DFT results

[HSE06 + SOC] tin(IV) fluoride (space group I4/mmm, tetragonal), hole transport: Seebeck coefficient α for a doping density of 1e+18/cm³ at 300 K = 774 uV/K, Seebeck coefficient α for a doping density of 1e+19/cm³ at 300 K = 576 uV/K, Seebeck coefficient α for a doping density of 1e+20/cm³ at 300 K = 379 uV/K, Seebeck coefficient α for a doping density of 1e+21/cm³ at 300 K = 196 uV/K
[r2SCAN + SOC] BiCuSe2 (space group Pnma, orthorhombic), conduction electrons (remark: The undoped crystal's own electrons and holes change the coefficient by 10 μV/K or more up to 10¹⁹ per cm³ at 600 K and up to 10²⁰ at 900 K, and the second set's often at heavier doping and lower temperature too. Those values hang on the gap, and on giving electrons and holes the same relaxation time. r2SCAN usually makes a gap too narrow. HSE06 gives these bands a gap of 0.75 eV): Seebeck coefficient α for a doping density of 1e+18/cm³ at 300 K = -545 uV/K, Seebeck coefficient α for a doping density of 1e+19/cm³ at 300 K = -355 uV/K, Seebeck coefficient α for a doping density of 1e+20/cm³ at 300 K = -198 uV/K, Seebeck coefficient α for a doping density of 1e+21/cm³ at 300 K = -80 uV/K
[r2SCAN + SOC] monoclinic perovskite bismuth scandate, hole transport: Seebeck coefficient α for a doping density of 1e+18/cm³ at 300 K = 700 uV/K, Seebeck coefficient α for a doping density of 1e+19/cm³ at 300 K = 502 uV/K, Seebeck coefficient α for a doping density of 1e+20/cm³ at 300 K = 309 uV/K, Seebeck coefficient α for a doping density of 1e+21/cm³ at 300 K = 142 uV/K
[HSE06 + SOC] As2Te2S (space group R-3m, rhombohedral), conduction electrons: Seebeck coefficient α for a doping density of 1e+18/cm³ at 300 K = -262 uV/K, Seebeck coefficient α for a doping density of 1e+19/cm³ at 300 K = -118 uV/K, Seebeck coefficient α for a doping density of 1e+20/cm³ at 300 K = -73 uV/K
[HSE06 + SOC] Mg2ScO2(BO3) (space group Pbam), electrons: Seebeck coefficient α for a doping density of 1e+18/cm³ at 300 K = -620 uV/K, Seebeck coefficient α for a doping density of 1e+19/cm³ at 300 K = -422 uV/K, Seebeck coefficient α for a doping density of 1e+20/cm³ at 300 K = -234 uV/K, Seebeck coefficient α for a doping density of 1e+21/cm³ at 300 K = -83 uV/K
[r2SCAN + SOC] Ba3Al2S6 (space group C2/c, monoclinic), hole transport: Seebeck coefficient α for a doping density of 1e+18/cm³ at 300 K = 570 uV/K, Seebeck coefficient α for a doping density of 1e+19/cm³ at 300 K = 373 uV/K, Seebeck coefficient α for a doping density of 1e+20/cm³ at 300 K = 190 uV/K, Seebeck coefficient α for a doping density of 1e+21/cm³ at 300 K = 60 uV/K
[HSE06 + SOC] CeHf3O8 (space group P-1, triclinic), conduction electrons (remark: The electrons are so heavy that they may hop rather than move in bands, which the calculation assumes): Seebeck coefficient α for a doping density of 1e+18/cm³ at 300 K = -850 uV/K, Seebeck coefficient α for a doping density of 1e+19/cm³ at 300 K = -652 uV/K, Seebeck coefficient α for a doping density of 1e+20/cm³ at 300 K = -453 uV/K, Seebeck coefficient α for a doping density of 1e+21/cm³ at 300 K = -254 uV/K
[HSE06 + SOC] Li8N2Se (space group I41md), holes: Seebeck coefficient α for a doping density of 1e+18/cm³ at 300 K = 734 uV/K, Seebeck coefficient α for a doping density of 1e+19/cm³ at 300 K = 536 uV/K, Seebeck coefficient α for a doping density of 1e+20/cm³ at 300 K = 344 uV/K, Seebeck coefficient α for a doping density of 1e+21/cm³ at 300 K = 176 uV/K
[r2SCAN + SOC] vanadium nitride (space group I41md, tetragonal), hole transport (remark: The undoped crystal's own electrons and holes change the coefficient by 10 μV/K or more up to 10¹⁹ per cm³ at 300 K, up to 10²⁰ at 600 K and up to 10²⁰ at 900 K, and the second set's often at heavier doping and lower temperature too. Those values hang on the gap, and on giving electrons and holes the same relaxation time. r2SCAN usually makes a gap too narrow. HSE06 gives these bands a gap of 0.34 eV): Seebeck coefficient α for a doping density of 1e+18/cm³ at 300 K = 107 uV/K, Seebeck coefficient α for a doping density of 1e+19/cm³ at 300 K = 162 uV/K, Seebeck coefficient α for a doping density of 1e+20/cm³ at 300 K = 78 uV/K, Seebeck coefficient α for a doping density of 1e+21/cm³ at 300 K = 31 uV/K
[HSE06 + SOC] AgZn2GaSe4 (space group Pm), holes: Seebeck coefficient α for a doping density of 1e+18/cm³ at 300 K = 448 uV/K, Seebeck coefficient α for a doping density of 1e+19/cm³ at 300 K = 257 uV/K, Seebeck coefficient α for a doping density of 1e+20/cm³ at 300 K = 106 uV/K, Seebeck coefficient α for a doping density of 1e+21/cm³ at 300 K = 30 uV/K
[HSE06 + SOC] CaB6 (space group Pm-3m), holes: Seebeck coefficient α for a doping density of 1e+18/cm³ at 300 K = 479 uV/K, Seebeck coefficient α for a doping density of 1e+19/cm³ at 300 K = 284 uV/K, Seebeck coefficient α for a doping density of 1e+20/cm³ at 300 K = 115 uV/K, Seebeck coefficient α for a doping density of 1e+21/cm³ at 300 K = 36 uV/K
[HSE06 + SOC] Cu2MgSnTe4 (space group I-4, tetragonal), conduction electrons: Seebeck coefficient α for a doping density of 1e+18/cm³ at 300 K = -390 uV/K, Seebeck coefficient α for a doping density of 1e+19/cm³ at 300 K = -202 uV/K, Seebeck coefficient α for a doping density of 1e+20/cm³ at 300 K = -69 uV/K, Seebeck coefficient α for a doping density of 1e+21/cm³ at 300 K = -30 uV/K
[r2SCAN + SOC] lanthanum fluoride selenide (space group P-6m2, hexagonal), conduction electrons: Seebeck coefficient α for a doping density of 1e+18/cm³ at 300 K = -377 uV/K, Seebeck coefficient α for a doping density of 1e+19/cm³ at 300 K = -189 uV/K, Seebeck coefficient α for a doping density of 1e+20/cm³ at 300 K = -59 uV/K
[HSE06 + SOC] Sc2TeS2 (space group Immm, orthorhombic), conduction electrons: Seebeck coefficient α for a doping density of 1e+18/cm³ at 300 K = -486 uV/K, Seebeck coefficient α for a doping density of 1e+19/cm³ at 300 K = -291 uV/K, Seebeck coefficient α for a doping density of 1e+20/cm³ at 300 K = -120 uV/K, Seebeck coefficient α for a doping density of 1e+21/cm³ at 300 K = -47 uV/K
[r2SCAN + SOC] CsC4O3N2H4I (space group P-1, triclinic), conduction electrons (remark: The electrons are so heavy that they may hop rather than move in bands, which the calculation assumes): Seebeck coefficient α for a doping density of 1e+18/cm³ at 300 K = -694 uV/K, Seebeck coefficient α for a doping density of 1e+19/cm³ at 300 K = -496 uV/K, Seebeck coefficient α for a doping density of 1e+20/cm³ at 300 K = -297 uV/K, Seebeck coefficient α for a doping density of 1e+21/cm³ at 300 K = -91 uV/K
[HSE06 + SOC] bismuth dioxide (space group C2/c, monoclinic), conduction electrons: Seebeck coefficient α for a doping density of 1e+18/cm³ at 300 K = -522 uV/K, Seebeck coefficient α for a doping density of 1e+19/cm³ at 300 K = -326 uV/K, Seebeck coefficient α for a doping density of 1e+20/cm³ at 300 K = -146 uV/K, Seebeck coefficient α for a doping density of 1e+21/cm³ at 300 K = -35 uV/K